crystal & space group & theory & bulk modulus K [GPa] \\
\hline
AsI2 & P-1 & r²SCAN+D3(BJ) & 9 \\
In$_{3}$AlNP$_{3}$ & P3m1 & MACE-MPA-0 (machine-learned potential) & 78 \\
Au5In & P2/m & WC & 168 \\
HfPdCu & I4mm & r2SCAN meta-GGA & 163 \\